Compound & Symmetry & System & Functional & Remark & Lowest stable charge [e] \\
\hline
alpha-germanium telluride & - & Au(i) defect & DD-RSH-CAM & a lower state may be missing; this method missed its lab check & -1 \\
luzonite-type Ga3AlAs4 & - & Mg(i) defect, alloy with an ordered atomic arrangement & HSE06 & a further charge may be stable; a lower state may be missing; the guest may have taken a host atom's site; this method missed its lab check & 0.00 \\
silicon carbodiimide nitride (Si2CN4) & #41 & Pb(C) defect & r2SCAN with HSE06 band edges & a charge may not be stable; the carriers may be the host's own; a further charge may be stable & -3 \\
cubic lanthanum oxide & #206 & Pd(i) defect & HSE06 & a further charge may be stable; a lower state may be missing; a charge may not be stable; this method missed its lab check & -3 \\
rhombohedral Bi2Te3 & R-3m & Ge on Te's site, on the 6c site with 3 Bi + 2 Te neighbours at a mean 3.36 Å & DD-RSH-CAM & a further charge may be stable; this method missed its lab check & -2 \\
alpha-germanium selenide & #62 & Sc(Ge) defect & DD-RSH-CAM & a charge may not be stable; this method missed its lab check & -1 \\
PZT 50/50 (Pb2ZrTiO6) & #160 & Ag(Zr) defect & r2SCAN with HSE06 band edges & a further charge may be stable & -3 \\